HSE06//r²SCAN+rVV10 run on initially unpassivated In0.5Ga0.5As(110) with chlorine adsorbed to an areal density of 12.3 atoms/nm², 1.46 nm² surface cell (remark: a rebuilt layer, which a real surface needn't reach; r2SCAN+rVV10 missed its lab check on level shifts; the alloy is an ordered stand-in) finished: surface-modification-induced change in vacuum level relative to the electrostatic potential at the slab center = 1.62 eV
rev-vdW-DF2//r²SCAN+rVV10 run on AlN(0001) carrying 0.75 F per outermost Al atom, with 3.0 N/nm² each replaced by 3 F, 1.00 nm² surface cell (remark: a rebuilt layer, which a real surface needn't reach; the polar slab has an unscreened field) finished: surface-modification-induced change in vacuum level relative to the electrostatic potential at the slab center = 0.41 eV
HSE06//r²SCAN+rVV10 run on bare TiO2-terminated tetragonal SrTiO3(001) after adsorption of 14.9 HF per nm², 1.21 nm² surface cell (remark: a rebuilt layer, which a real surface needn't reach) finished: surface-modification-induced change in vacuum level relative to the electrostatic potential at the slab center = 0.33 eV
HSE06//r²SCAN+rVV10 run on Ge(100)-(2×1), with one H on each dimer atom, after replacing 1.6 H per nm² by F, 1.28 nm² cell (remark: r2SCAN+rVV10 missed its lab check on level shifts) finished: surface-modification-induced change in vacuum level relative to the electrostatic potential at the slab center = 0.62 eV
r²SCAN+rVV10 run on H-terminated Si(110) surface, one H atop each top Si atom, after I substitution of 7.2 H nm⁻², 1.25 nm² surface cell (remark: a rebuilt layer, which a real surface needn't reach; this method missed its lab check on level shifts) finished: surface-modification-induced change in vacuum level relative to the electrostatic potential at the slab center = 0.53 eV
rev-vdW-DF2//r²SCAN+rVV10 run on initially clean diamond(100)-(2×1) with symmetric dimers after adsorption of 11.9 Cl atoms per nm², 1.01 nm² surface cell (remark: r2SCAN+rVV10 missed its lab check on level shifts; r2SCAN+rVV10's magnetism here may be an artefact) finished: surface-modification-induced change in vacuum level relative to the electrostatic potential at the slab center = -0.19 eV
rev-vdW-DF2//r²SCAN+rVV10 run on Br-substituted H/4H-SiC(000-1) (one H atop each outermost C, 12.2 H per nm² replaced), 0.98 nm² surface cell (remark: a rebuilt layer, which a real surface needn't reach; on the hexagonally stacked one of this polytype's two terraces; r2SCAN+rVV10 missed its lab check on level shifts) finished: surface-modification-induced change in vacuum level relative to the electrostatic potential at the slab center = 2.15 eV
rev-vdW-DF2//r²SCAN+rVV10 run on restructured bare β-Si3N4(0001) after 2 N → 3 O substitution at 4.0 nm⁻², 1.50 nm² surface cell (remark: a rebuilt layer, which a real surface needn't reach) finished: surface-modification-induced change in vacuum level relative to the electrostatic potential at the slab center = 0.50 eV
RPBE//r²SCAN+rVV10 run on hydroxylated α-Al2O3(1-102), with 4.1 terminal OH and 4.1 bridging OH per nm², after replacing 5.8 OH per nm² by Cl, 1.22 nm² surface cell (remark: a rebuilt layer, which a real surface needn't reach; the starting surface has a lower form) finished: surface-modification-induced change in vacuum level relative to the electrostatic potential at the slab center = 1.56 eV
rev-vdW-DF2//r²SCAN+rVV10 run on initially bare anatase TiO2(001) surface at an adsorbed HCl coverage of 5.5 nm⁻², 1.28 nm² surface cell (remark: a rebuilt layer, which a real surface needn't reach; the starting surface has a lower form) finished: surface-modification-induced change in vacuum level relative to the electrostatic potential at the slab center = 0.74 eV
HSE06//r²SCAN+rVV10 run on HBr/Y2O3(111) (bixbyite phase, coverage 0.5 nm⁻², clean starting surface), 1.94 nm² surface cell finished: surface-modification-induced change in vacuum level relative to the electrostatic potential at the slab center = 0.11 eV
rev-vdW-DF2//r²SCAN+rVV10 run on initially adsorbate-free hexagonal La2O3(0001) bearing 1.7 adsorbed HBr per nm², 1.20 nm² surface cell finished: surface-modification-induced change in vacuum level relative to the electrostatic potential at the slab center = 0.52 eV
rev-vdW-DF2//r²SCAN+rVV10 run on reconstructed fluorinated wurtzite ZnO(10-10) surface bearing F, after adsorption of 4.5 HF molecules per nm², 1.34 nm² surface cell (remark: a rebuilt layer, which a real surface needn't reach) finished: surface-modification-induced change in vacuum level relative to the electrostatic potential at the slab center = -0.39 eV
r²SCAN+rVV10 run on pristine monoclinic WO3(001) slab after swapping 2.8 O atoms per nm² for 2 Cl atoms each, 1.08 nm² surface cell finished: surface-modification-induced change in vacuum level relative to the electrostatic potential at the slab center = 0.40 eV
rev-vdW-DF2//r²SCAN+rVV10 run on initially bare α-quartz SiO2(0001), closed by siloxane bridges, after adsorbing 7.0 HBr per nm², 1.44 nm² cell (remark: a rebuilt layer, which a real surface needn't reach) finished: surface-modification-induced change in vacuum level relative to the electrostatic potential at the slab center = -0.58 eV
HSE06//r²SCAN+rVV10 run on hydroxylated MgO(111), with 13.1 bridging OH per nm², after replacing 9.8 OH per nm² by F, 0.92 nm² cell finished: surface-modification-induced change in vacuum level relative to the electrostatic potential at the slab center = 3.08 eV
RPBE//r²SCAN+rVV10 run on fluorinated rutile GeO2(110), with 5.6 terminal F and 5.6 bridging F per nm², after adsorbing 7.5 HF per nm², 1.07 nm² cell (remark: a rebuilt layer, which a real surface needn't reach; sensitive to the slab's thickness) finished: surface-modification-induced change in vacuum level relative to the electrostatic potential at the slab center = -0.52 eV
HSE06//r²SCAN+rVV10 run on GaN(0001) with 75% of the surface Ga atoms terminated by NH2 and 25% by NH3, after adsorption of 5.7 HF/nm², 1.05 nm² surface cell (remark: the polar slab has an unscreened field) finished: surface-modification-induced change in vacuum level relative to the electrostatic potential at the slab center = 0.43 eV
r²SCAN+rVV10 run on rearranged, fluorinated (-111) surface of monoclinic HfO2 with fluorine on it, after adsorbing 4.6 molecules of HF per square nanometer, 1.31 nm² surface cell (remark: a rebuilt layer, which a real surface needn't reach) finished: surface-modification-induced change in vacuum level relative to the electrostatic potential at the slab center = -1.09 eV
r²SCAN+rVV10 run on hydroxylated m-ZrO2(001) (7.5 bridging OH/nm²) after adsorption of 3.7 HCl/nm², 1.07 nm² surface cell finished: surface-modification-induced change in vacuum level relative to the electrostatic potential at the slab center = 1.30 eV